First-principles data

Task: estimate the r2SCAN+rVV10 result for copper zinc germanium sulfide (001) (I$\bar{4}$2m) with a zirconium disilicide (010) (Cmcm) overlayer.
Answer: shortest distance across 2.30 Å and interface dipole -0.134 eV

Task: estimate the r2SCAN+rVV10 with HSE06 band edges result for titanium hydride (101) (I4/mmm) on silver(III) oxide (010) (Fdd2) (remark: this method failed a lab check: a barrier's change between two metals on one substrate).
Answer: electron barrier 0.436 eV and hole barrier 1.26 eV

Q: What does r²SCAN give for the (312) surface plane of TiW$_{7}$ [P4/mmm, No. 123]?
A: The surface energy is 3.7 J/m2.

Q: What does r2SCAN+rVV10 with HSE06 band edges give for monolayer phosphorene on a ruthenium (11$\bar{2}$0) electrode (remark: the sheet didn't stay whole; this method failed a lab check: a barrier's change between two contacts, against spectra)?
A: The electron barrier is 0.600 eV and the hole barrier is 0.918 eV.

Q: What does r2SCAN+rVV10 give for cesium hexachloroplatinate (111) (Fm$\bar{3}$m) with an ytterbium disilicide (11$\bar{2}$0) (P6/mmm) overlayer?
A: The shortest distance across is 2.23 Å and the interface dipole is -1.57 eV.

Task: estimate the r2SCAN+rVV10 with HSE06 band edges result for P-3m1 Ho2O2Se(0001) on P63/mmc MoSe2(0001), fit 2 (remark: 4f levels left out).
Answer: valence offset (film less substrate) 0.584 eV and conduction offset (film less substrate) 2.15 eV

Task: estimate the r2SCAN+rVV10 result for BaHfN$_{2}$ (001) (P4/nmm) with a tin monoxide (001) (P4/nmm) overlayer.
Answer: work of separation 0.374 J/m², shortest distance across 3.76 Å and interface dipole 1.91 eV

Task: estimate the HSE06 with spin–orbit coupling result for the In$_{0.6875}$Al$_{0.3125}$As$_{0.4375}$P$_{0.5625}$/In$_{x}$Ga$_{1-x}$As (x = 0.5625) heterojunction grown on InP(110).
Answer: electron barrier from the first layer into the second -0.495 eV, hole barrier from the first layer into the second -0.373 eV, calculated first layer's gap 1.48 eV and calculated second layer's gap 0.608 eV